Compound	Symmetry	Method	Remark	V/N [A^3/atom]
MgCdS₂	P-4m2	PET-OMAD-S+D3(BJ) (machine-learned potential)	-	23
Ba2SrRe2O8	R-3m	HSE06	not the ground state	17